[r2SCAN+rVV10] monoclinic AlBr₄Cl₂Sc (C2, monoclinic), temperature: 300: c-axis lattice thermal conductivity at 300 K from the Boltzmann transport equation with r2SCAN = 0.87 W m-1 K-1
[r2SCAN+rVV10] monoclinic S₂Te₇ (C2, monoclinic), temperature: 300: c-axis lattice thermal conductivity at 300 K from the Boltzmann transport equation with r2SCAN = 1.46 W m-1 K-1
[r2SCAN+rVV10] tetragonal Se₃Sr (P4̄2₁m, tetragonal), temperature: 300: c-axis lattice thermal conductivity at 300 K from the Boltzmann transport equation with r2SCAN = 1.16 W m-1 K-1
[r2SCAN] triclinic NO₃PSi (P1, triclinic), temperature: 300: c-axis lattice thermal conductivity at 300 K from the Boltzmann transport equation with r2SCAN = 26.22 W m-1 K-1
[r2SCAN+rVV10] orthorhombic CuNa₂Sb (Cmcm, orthorhombic), temperature: 300: c-axis lattice thermal conductivity at 300 K from the Boltzmann transport equation with r2SCAN = 1.84 W m-1 K-1
[r2SCAN] monoclinic AlBa₃LaO₈Si (Pc, monoclinic), temperature: 300: c-axis lattice thermal conductivity at 300 K from the Boltzmann transport equation with r2SCAN = 0.91 W m-1 K-1
[r2SCAN] ZrSnO4 (Pmmm), temperature: 300: c-axis lattice thermal conductivity at 300 K from the Boltzmann transport equation with r2SCAN = 30.86 W m-1 K-1
[r2SCAN] trigonal GaNOZn (P3m1, trigonal), temperature: 300: c-axis lattice thermal conductivity at 300 K from the Boltzmann transport equation with r2SCAN = 61.24 W m-1 K-1
[r2SCAN] monoclinic BaNb₄O₈Sr₂Te (P2₁/m, monoclinic), temperature: 300: c-axis lattice thermal conductivity at 300 K from the Boltzmann transport equation with r2SCAN = 1.55 W m-1 K-1
[r2SCAN+rVV10] orthorhombic Be₇Cd₂Te₁₀Zn (Pmm2, orthorhombic), temperature: 300: c-axis lattice thermal conductivity at 300 K from the Boltzmann transport equation with r2SCAN = 3.27 W m-1 K-1
[r2SCAN] rhombohedral O₃Y₂ (R3̄c, rhombohedral), temperature: 300, grain: 20: c-axis lattice thermal conductivity at 300 K from the Boltzmann transport equation with r2SCAN = 12.60 W m-1 K-1 [lab value: O3Y2 (bixbyite, Ia-3): thermal conductivity = 13.6 W/(m K) (298 K)]
[r2SCAN+rVV10] monoclinic HNOSn (P2₁/m, monoclinic), temperature: 300: c-axis lattice thermal conductivity at 300 K from the Boltzmann transport equation with r2SCAN = 13.09 W m-1 K-1
[r2SCAN] tetragonal AlBe₂LiS₄ (I4̄, tetragonal), temperature: 300: c-axis lattice thermal conductivity at 300 K from the Boltzmann transport equation with r2SCAN = 35.22 W m-1 K-1
[r2SCAN] monoclinic AlCsP₂Si₇ (P2₁/m, monoclinic), temperature: 300: c-axis lattice thermal conductivity at 300 K from the Boltzmann transport equation with r2SCAN = 1.59 W m-1 K-1
[r2SCAN+rVV10] orthorhombic InPS₂Zn₂ (Imm2, orthorhombic), temperature: 300: c-axis lattice thermal conductivity at 300 K from the Boltzmann transport equation with r2SCAN = 20.56 W m-1 K-1
[r2SCAN] monoclinic AlMgP₃Si (Cm, monoclinic), temperature: 300: c-axis lattice thermal conductivity at 300 K from the Boltzmann transport equation with r2SCAN = 30.89 W m-1 K-1
[r2SCAN+rVV10] HgZnSnTe4 (P-421m), temperature: 300: c-axis lattice thermal conductivity at 300 K from the Boltzmann transport equation with r2SCAN = 0.96 W m-1 K-1
[r2SCAN] TlCuThTe3 (Pnma), temperature: 300: c-axis lattice thermal conductivity at 300 K from the Boltzmann transport equation with r2SCAN = 0.51 W m-1 K-1
[r2SCAN] 4H-AlN (P6₃mc, hexagonal), temperature: 300, grain: 20: c-axis lattice thermal conductivity at 300 K from the Boltzmann transport equation with r2SCAN = 207.30 W m-1 K-1 [lab value: AlN (wurtzite, P63mc): thermal conductivity = 260 W/(m K)]
[r2SCAN] trigonal As₂MgO₆ (P3̄1m, trigonal), temperature: 300, grain: 20: c-axis lattice thermal conductivity at 300 K from the Boltzmann transport equation with r2SCAN = 9.38 W m-1 K-1
[r2SCAN] orthorhombic Ba₃Br₂SiTe₄ (Cmc2₁, orthorhombic), temperature: 300: c-axis lattice thermal conductivity at 300 K from the Boltzmann transport equation with r2SCAN = 0.93 W m-1 K-1
[r2SCAN+rVV10] sulvanite Cu₃S₄V (P4̄3m, cubic), temperature: 300: c-axis lattice thermal conductivity at 300 K from the Boltzmann transport equation with r2SCAN = 10.84 W m-1 K-1
[r2SCAN+rVV10] cubic AsAu₄Ba₈P₃ (Pm3̄m, cubic), temperature: 300: c-axis lattice thermal conductivity at 300 K from the Boltzmann transport equation with r2SCAN = 1.14 W m-1 K-1
[r2SCAN] rhombohedral AgNaO₈Sc₂Zn₄ (R3̄m, rhombohedral), temperature: 300: c-axis lattice thermal conductivity at 300 K from the Boltzmann transport equation with r2SCAN = 5.42 W m-1 K-1
[r2SCAN] Rb2ZnSiTe4 (I-42m), temperature: 300: c-axis lattice thermal conductivity at 300 K from the Boltzmann transport equation with r2SCAN = 1.80 W m-1 K-1
[r2SCAN] rhombohedral IrLaRu₃Sb₁₂ (R3̄, rhombohedral), temperature: 300: c-axis lattice thermal conductivity at 300 K from the Boltzmann transport equation with r2SCAN = 2.33 W m-1 K-1
[r2SCAN] tetragonal As₂Be₄Te (I4̄m2, tetragonal), temperature: 300: c-axis lattice thermal conductivity at 300 K from the Boltzmann transport equation with r2SCAN = 10.71 W m-1 K-1, lattice thermal conductivity enhancement on isotopic purification at 300 K (r2SCAN) = 4.0 %
[r2SCAN+rVV10] tetragonal MgS₅Zn₄ (I4̄, tetragonal), temperature: 300: c-axis lattice thermal conductivity at 300 K from the Boltzmann transport equation with r2SCAN = 20.46 W m-1 K-1
[r2SCAN] LiCu2TaS4 (P-42m), temperature: 300: c-axis lattice thermal conductivity at 300 K from the Boltzmann transport equation with r2SCAN = 2.00 W m-1 K-1
[r2SCAN+rVV10] monoclinic GePb₂SnTe₄ (Cm, monoclinic), temperature: 300: c-axis lattice thermal conductivity at 300 K from the Boltzmann transport equation with r2SCAN = 0.82 W m-1 K-1
[r2SCAN] tetragonal Ag₂MgSiTe₄ (I4̄2m, tetragonal), temperature: 300: c-axis lattice thermal conductivity at 300 K from the Boltzmann transport equation with r2SCAN = 0.94 W m-1 K-1
[r2SCAN] MgSi10C10 (R3m), temperature: 300: c-axis lattice thermal conductivity at 300 K from the Boltzmann transport equation with r2SCAN = 44.13 W m-1 K-1